Computed values

r2SCAN+SOC gives a germanium substitutional on niobium in cubic perovskite BaNbO3 [Pm-3m] (1-in-8 replacement) (remark: doubtful) a density of electronic states g(E) within roughly 0.4 eV on either side of the Fermi level of 0.269 states/eV per atom.

DFT (PBEsol) predicts that Nb5Mo4Cu [P4/mmm] has a density of electronic states g(E) within roughly 0.4 eV on either side of the Fermi level of 0.776 states/eV per atom.

r2SCAN meta-GGA gives a platinum substitutional on palladium (4-fold site) in Ca2MgPd3As4 [P-4m2] (1-in-12 replacement) a density of electronic states g(E) within roughly 0.4 eV on either side of the Fermi level of 0.347 states/eV per atom.

r2SCAN+SOC gives Ag8SbP2 [C2/m] a density of electronic states g(E) within roughly 0.4 eV on either side of the Fermi level of 0.219 states/eV per atom.

HISS predicts that a tungsten substitutional on vanadium in Ta6VRu [I4/mmm] (1-in-4 replacement) has a density of electronic states g(E) within roughly 0.4 eV on either side of the Fermi level of 0.691 states/eV per atom.

DFT (PBEsol) gives a lead substitutional on antimony in LaYSbTe [R3m] (1-in-7 replacement) a density of electronic states g(E) within roughly 0.4 eV on either side of the Fermi level of 0.417 states/eV per atom.

r2SCAN+SOC predicts that BaPd4BiP2 [P4/mmm] has a density of electronic states g(E) within roughly 0.4 eV on either side of the Fermi level of 0.603 states/eV per atom.

r2SCAN+SOC gives a neutral native selenium interstitial in Pd5Se8 [I-4m2] (26 atoms per supercell) a density of electronic states g(E) within roughly 0.4 eV on either side of the Fermi level of 0.413 states/eV per atom.

DFT (PBEsol) gives a neutral molybdenum vacancy defect in WMoGe2Si2 [Amm2] (36 atoms per supercell) a density of electronic states g(E) within roughly 0.4 eV on either side of the Fermi level of 0.169 states/eV per atom.

r2SCAN meta-GGA gives a tantalum substitutional on titanium (3-fold site) in Ti2CoAl [Cm] (1-in-18 replacement) a density of electronic states g(E) within roughly 0.4 eV on either side of the Fermi level of 0.824 states/eV per atom, an electron spin polarization in an energy window around EF of -8.82 %, a total magnetization of the cell of 7.163 μB and a largest atomic spin magnetic moment of 1.026 μB.

r2SCAN meta-GGA predicts that a neutral Hf vacancy (site 3 of 3) in Hf3S4Te2 [P3m1] (36-atom cell) (remark: doubtful: the cell, or its vacuum, may be too small for this result) has a density of electronic states g(E) within roughly 0.4 eV on either side of the Fermi level of 0.182 states/eV per atom.

r2SCAN meta-GGA predicts that a neutral germanium vacancy defect in BaInAuGe2 [I4mm] (25 atoms per supercell) has a density of electronic states g(E) within roughly 0.4 eV on either side of the Fermi level of 0.393 states/eV per atom.

r2SCAN meta-GGA gives ZrNbMo [Imma] a density of electronic states g(E) within roughly 0.4 eV on either side of the Fermi level of 1.048 states/eV per atom.

DFT (PBEsol) predicts that a silicon substitutional on carbon in V4SnC2Se [P-6m2] (1-in-8 replacement) has a density of electronic states g(E) within roughly 0.4 eV on either side of the Fermi level of 0.719 states/eV per atom.

OFR2 gives a lead substitutional on tin in V3Sn [P4/mmm] (1-in-8 replacement) a density of electronic states g(E) within roughly 0.4 eV on either side of the Fermi level of 0.926 states/eV per atom.

DFT (PBEsol) predicts that an indium substitutional on germanium in Ni7GeSb2P2 [I4/mmm] (1-in-4 replacement) (remark: doubtful: it relaxed to a cell whose proportions differ from the given one's by over 8%) has a density of electronic states g(E) within roughly 0.4 eV on either side of the Fermi level of 0.413 states/eV per atom.

HSE06 hybrid DFT gives Ti3ZnN [P6_3/mmc] a density of electronic states g(E) within roughly 0.4 eV on either side of the Fermi level of 0.283 states/eV per atom.

DFT (PBEsol) gives a neutral Co vacancy (site 3 of 3) in Co3Ni5 [Pmm2] (32-atom cell) a density of electronic states g(E) within roughly 0.4 eV on either side of the Fermi level of 1.246 states/eV per atom, an electron spin polarization in an energy window around EF of -65.29 %, a total magnetization of the cell of 31.2 μB and a largest atomic spin magnetic moment of 1.779 μB.

WC gives a lead substitutional on aluminum (site 1 of 3) in Sr2MgAu3Al4 [C222] (1-in-12 replacement) a density of electronic states g(E) within roughly 0.4 eV on either side of the Fermi level of 0.474 states/eV per atom.

AM05 gives a neutral B interstitial in Mg3Ni4P4 [C2/m] (33-atom cell) a density of electronic states g(E) within roughly 0.4 eV on either side of the Fermi level of 0.398 states/eV per atom.

HSE06 hybrid DFT predicts that a cadmium substitutional on indium in MgIn2Bi [P4/mmm] (1-in-16 replacement) (remark: doubtful) has a density of electronic states g(E) within roughly 0.4 eV on either side of the Fermi level of 0.383 states/eV per atom.

vdW-DF-cx gives BAl3N2As2 [Cm] a density of electronic states g(E) within roughly 0.4 eV on either side of the Fermi level of 0.048 states/eV per atom.

DFT (PBEsol) predicts that an iridium substitutional on ruthenium in CaRuGa2 [R-3m] (1-in-8 replacement) has a density of electronic states g(E) within roughly 0.4 eV on either side of the Fermi level of 0.476 states/eV per atom.

DFT (PBEsol) gives a chlorine substitutional on oxygen (site 3 of 4) in Ba2LaCu3O7 [P4mm] (1-in-28 replacement) a density of electronic states g(E) within roughly 0.4 eV on either side of the Fermi level of 0.360 states/eV per atom.